{"compound": "trigonal Ge6 Pb2 Si3 Sn1", "space_group": "P31m", "system": "(0001) in-plane biaxial strain of -2.4%", "method": "DFT (r2SCAN)", "min. optical phonon freq. at Γ (imag. as negative) [cm^-1]": 42.13}